DFT results

formula; space group; case; functional; remark; result; experiment
MnAs2 (100) surface; #205; -; r²SCAN; -; E_surf 0.72 J m-2; -
Ni5OF8; #12; -; r2SCAN+U; -; E_f -2.10 eV/atom; -
β-YPS; -; -; PBE0; -; "theoretical smallest direct gap 7.37 eV; mass density 4.02 g/cm^3; energy above the lowest-energy combination of other phases -21 meV/atom"; density 4.05 g/cm³ (keiviite, monoclinic, thortveitite group)
NiIrGa2; Fm-3m; (111) surface, no spin; r2SCAN+rVV10; -; workfunction 4.56 eV; -
LaBiAl2O6; #36; -; HSE06; -; theoretical smallest direct gap 5.43 eV; -
ScHfAsP; #194; -; r2SCAN+rVV10; -; "shear modulus 76 GPa; Young modulus 187 GPa"; -
CsPdSe; #12; V_Se^{×}, Se-rich; r²SCAN; -; defect formation energy 3.27 eV; -
Sr4Ag2O5; #12; -; HSE06; -; "theoretical smallest direct gap 3.60 eV; mass density 5.53 g/cm^3; energy above the lowest-energy combination of other phases 35 meV/atom"; -
Ba4SbTe2Br; #139; -; r2SCAN+rVV10; -; V/N 42.4 Å³ per atom; -
Zr7TiNi8BAs7; Pm; -; PBEsol; -; E_f -0.92 eV/atom; -
Cu2NiGe (10-11) surface; #164; -; r²SCAN; -; workfunction 4.61 eV; -
Na2TiO3; #9; -; r²SCAN; -; E_f -2.61 eV/atom; Na2TiO3 (phase not stated): formation enthalpy -1576.1 kJ/mol (298 K)
Sr8Ca8Y7BeRu8O48; #1; -; HSE06; -; theoretical electronic band gap 0.39 eV; -
Na2ZnH2Te; #59; -; r2SCAN+rVV10; -; E_f -0.53 eV/atom; -
Pa3Si; #221; -; PBEsol; -; "mass density 14.18 g/cm^3; energy above the lowest-energy combination of other phases -2 meV/atom; DOS at the Fermi level 2.22 per eV per atom"; -
CuGeSiO5; #62; -; r2SCAN+U+rVV10; -; V/N 11.9 Å³ per atom; -
Sc6Sn2B; #225; -; r²SCAN; -; "maximum magnetic moment on an individual atom 0.18 μ_B; volume magnetization μ_0M 0.14 T; magnitude of the spin polarization at the Fermi level 39 %; energy gain of the FM state over the most stable alternative spin configuration 12 meV per magnetic atom"; -
CaLaCu4 (001) surface; #12; -; r²SCAN; -; E_surf 0.84 J m-2; -
Ca48HfAl17; #2; -; r²SCAN; -; "mass density 1.99 g/cm^3; energy above the lowest-energy combination of other phases 42 meV/atom; cohesive energy (E_coh) 2.67 eV/atom; DOS at the Fermi level 0.26 per eV per atom"; -
Th4TiN5; Immm; -; r²SCAN; -; "shear modulus 101 GPa; Young modulus 258 GPa"; -
CsCuBeTe2 (112) surface; #57; -; HSE06, as a correction to r2SCAN+rVV10; about 0.4 eV more on a face of like energy; "HSE06-calculated ionization energy (IE) 4.45 eV; electron affinity χ of the lowest-energy surface calculated with HSE06 2.07 eV"; -
Mg4Ni3O8; #65; -; HSE06; -; E_f -2.08 eV/atom; -
β-cadmium diphosphide; #96; -; r²SCAN; -; "mass density 4.13 g/cm^3; energy above the lowest-energy combination of other phases -46 meV/atom; cohesive energy (E_coh) 2.82 eV/atom"; CdP2 (α, Pna21): density 4.19 g/cm³ (single crystal, directly measured density)
Mg3V3O8; R-3m; -; a learned potential, on slabs that it relaxed and DFT didn't; -; "area-weighted surface energy of the Wulff shape (MLIP-relaxed slabs, no DFT relaxation) 1.41 J m-2; Wulff area fraction of the main facet family from slabs relaxed with a machine-learning potential but not with DFT 39 %; flatness of the Wulff polyhedron based on surface slabs relaxed only with a machine-learned force field 1; elongation of the Wulff construction from slabs optimized with a machine learning interatomic potential but not with DFT 1.02; ECS sphericity from MLFF-relaxed slabs without DFT relaxation 0.95"; -